First-principles data

r2SCAN gives an In atom (with a share of the trapped electrons; neighbours O at 2.16, 2.21, 2.23 and 2.26 Å; nearest metal Zn at 2.63 Å; 2.59 Å from the defect) at interstitial H (charge -1; as a hydroxyl; nearest metals Zn at 2.4 Å, Zn at 2.4 Å, Zn at 2.4 Å, Zn at 2.4 Å and In at 2.5 Å) in amorphous ternary oxide containing indium and zinc in a mole ratio of 1 to 2 (remark: a learned potential made the glass; it may ionize in a larger cell; metals trap two of the electrons, and in HSE06 such forms are almost never as stable as charge +1) a number of s electrons gained within the atom's sphere on introducing the defect of 0.17.